DFT results

crystal & space group & theory & net magnetic moment [μB per atom] \\
\hline
Bi4Ti3O12 & I4/mmm & DFT (r2SCAN) & 0.00 \\
orthorhombic TiGe$_{2}$O$_{6}$ & Pnnm & DFT (r2SCAN) & 0.00 \\